Co(N2H5)2(SO4)2 (P-1): theory against experiment

Néel temperature. In the lab it is 1.6 K (triclinic, long-range ordering of weakly coupled chains, heat capacity). Calculations give 1.9 K with r2SCAN+U+rVV10.